According to scalar-relativistic r2SCAN, a neutral Re atom interacting with a neutral Ir atom in vacuum (lowest-energy spin-unrestricted solution found) has a net number of unpaired spins at a separation of 0.45 Å of 2, a net number of unpaired spins at a separation of 0.5 Å of 2, a net number of unpaired spins at a separation of 0.6 Å of 2, a net number of unpaired spins at a separation of 0.7 Å of 6, a net number of unpaired spins at a separation of 0.8 Å of 6 and a net number of unpaired spins at a separation of 0.9 Å of 4.
According to scalar-relativistic PBE0, a neutral Hf atom interacting with a neutral Tl atom in vacuum (lowest-energy spin-unrestricted solution found) (remark: unlike r2SCAN's) has a net number of unpaired spins at a separation of 1.6 Å of 1.